zirconium germanate (space group #12) | G0W0+BSE | EB of the lowest-lying direct exciton: 0.661 eV | reflectance at 589 nm: 10.43 % | refractive index n (λ = 589 nm): 1.954
C₁₅Bi₂O₁₅W₃ (space group #2), at 2 GPa | HSE06 | calculated energy band gap: 2.61 eV